First-principles data

SrZr2NbN5 (strontium zirconium niobium nitride) (C2/m)
functional: r2SCAN
formation energy: -1.51 eV/atom